Simulation summary

wurtzite zinc monoxide, substitutional S impurity at the O site adjacent to a substitutional Na impurity at the Zn site, charge 0, spin 1/2, about C3v symmetry, nucleus: Na with 4 O at 2.13 to 2.54 Å and 1 S at 2.60 Å, part of the defect, 2.6 Å from the atom with the most spin by HSE06 hybrid DFT (remark: this charge is never the stable one; the isotropic part lacks core polarization) -> isotropic ²³Na hyperfine coupling a -9.95 MHz, axial ²³Na hyperfine coupling b (A∥ = a + 2b) 4.79 MHz
α-quartz silicon(IV) oxide (P3_221), Na at an interstitial site adjacent to a substitutional Al impurity at the Si site, charge -1, spin 1/2, about C1 symmetry, nucleus: Na with 6 O at 2.19 to 2.43 Å, part of the defect, 2.7 Å from the atom with the most spin by r2SCAN on HSE06 geometries (remark: this charge is never the stable one; the isotropic part lacks core polarization) -> isotropic ²³Na hyperfine coupling a 9.93 MHz, axial ²³Na hyperfine coupling b (A∥ = a + 2b) 0.44 MHz